Computed values

crystal & symmetry & functional & frequency of the lowest Γ-point optical mode (negative values denote imaginary frequencies) [cm⁻¹] \\
\hline
ZnCu₄S₄Te & No. 82 & PBEsol & 65.41 \\